{"formula": "diamond (carbon)", "case": "substitutional Se atom (Se(C)), neutral charge state", "xc": "DFT (r2SCAN)", "displacement of Se from the lattice site [Å]": 0.26}
{"formula": "zinc-blende GeSi", "sg": "F-43m", "case": "Se on Ge's site, ordered model, charge +2", "xc": "DFT (r2SCAN)", "displacement of Se from the lattice site [Å]": 0.00}